First-principles data

[r2SCAN meta-GGA] LaNiZn (No. 12): reflectance (450 nm) = 52 %, reflectance (550 nm) = 53 %, reflectance (633 nm) = 59 %, reflectance (650 nm) = 60 %
[r2SCAN meta-GGA] Ti4CP2 (No. 55): shear modulus = 89.4 GPa, Young's modulus = 226 GPa, Poisson ratio = 0.26, density = 4.40 g/cm³, hydrostatic bulk modulus = 157 GPa, universal anisotropy index = 0.25
[r2SCAN meta-GGA] HfZrTiNiPd3As4 (No. 6): mean Bader charge (Hf) = 1.68 e, mean Bader charge (Zr) = 1.72 e, mean Bader charge (Ti) = 1.45 e, mean Bader charge (Ni) = -0.16 e, mean Bader charge (Pd) = -0.44 e, mean Bader charge (As) = -0.84 e
[r2SCAN meta-GGA] CeMgPd5P2 (P4/mmm): electrons per atom (filled shells, Ce 5d) = 2.1, band centre from the Fermi level (filled shells, Ce 5d) = -3.74 eV, electrons per atom (filled shells, Ce 4f) = 1.2, band centre from the Fermi level (filled shells, Ce 4f) = -0.58 eV, electrons per atom (filled shells, Pd 4d) = 9.3, band centre from the Fermi level (filled shells, Pd 4d) = -3.42 eV
[r2SCAN+rVV10] CsTlNbBr6 (C2/c): other spins edge below the valence band top = 1.54 eV, other spins edge above the conduction band bottom = 0.47 eV
[r2SCAN meta-GGA] AgPd2AuO4 (No. 10): interband onset = 0.44 eV, sunlight absorbed by an opaque piece = 61 %, daylight through a 10 nm film = 42 %, width of hyperbolic range = 0.00 eV, mean interband ε2 from 800 to 2500 nm = 9.2
[r2SCAN + spin-orbit coupling] K2CeI6 (No. 148): valence spin splitting = 0.00 meV, valence spin splitting coefficient α = 0.00 eV Å, conduction spin splitting = 0.00 meV, conduction spin splitting coefficient α = 0.00 eV Å
[r2SCAN+rVV10 shifted to the HSE06 gap] Na3Pm3HfS8 (No. 166): refractive index at 589 nm (across c) = 2.51, refractive index at 589 nm (along c) = 2.29
[HSE06 hybrid DFT] KTaH2Cl8 (No. 2): calculated band gap = 4.06 eV
[r2SCAN meta-GGA] Fe14ZnSi (No. 123): log moment slope with log volume = 0.73, hydrostatic bulk modulus = 163 GPa
[r2SCAN+rVV10] Cs4Tc6S13 (No. 15): nearest neighbours (S–S) = 2.09 Å, nearest neighbours (Tc–S) = 2.36 Å, nearest neighbours (Cs–S) = 3.28 Å
[r2SCAN+rVV10] La3GeN (No. 127): mean Bader basin volume (La) = 24.3 Å³, mean Bader basin volume (Ge) = 37.8 Å³, mean Bader basin volume (N) = 14.8 Å³